Simulation summary

Calculations on those unreacted O-H bonds that were held in place (5 per cell) around the step O-HfCl3* + H2S → O-HfCl2(SH)* + HCl (earlier: HfCl4 binds at O-H and loses Cl as HCl) on Q³ α-cristobalite SiO2(101) surface (4.9 SiOH nm⁻²) (lateral cell size 1.6 nm²) with finite-field PBEsol (remark: not checked against measurements; the product may have lower forms; each bond is taken as a local mode) yield a sum of the infrared intensities of their stretching vibrations after the step, for light polarized along the surface normal of 156 km/mol. Calculations on those unreacted O-H bonds that were held in place (4 per cell) around the step O-H* + MoO2Cl2 → O-MoO2Cl* + HCl on Si(111) with each topmost Si atom capped by a single OH group (lateral cell size 1.2 nm²) with finite-field PBEsol (remark: not checked against measurements; an idealized termination; the product may have lower forms; each bond is taken as a local mode) yield a sum of the infrared intensities of their stretching vibrations after the step, for light polarized along the surface normal of 30 km/mol. Calculations on those unreacted O-H bonds that were held in place (2 per cell) around the step O-H* + RuCp2 → O-Ru(C5H5)* + CpH on hydroxylated m-HfO2(-111) surface (OH coverage: 2.3 nm⁻² terminal, 2.3 nm⁻² bridging) (lateral cell size 1.3 nm²) with finite-field PBEsol (remark: not checked against measurements; each bond is taken as a local mode) yield a total IR intensity of their stretching modes before the reaction step (electric field normal to the surface) of 41 km/mol. With finite-field PBEsol, we obtain for those unreacted O-H bonds that were held in place (19 per cell) around the step O-MoF5* + H2O → O-MoF4(OH)* + HF (earlier: MoF6 binds at O-H and loses F as HF) on OH-terminated α-Al2O3(0001) with 15.3 bridging OH nm⁻² (lateral cell size 1.4 nm²) (remark: not checked against measurements; each bond is taken as a local mode) a total IR intensity of their stretching modes before the reaction step (electric field normal to the surface) of 247 km/mol.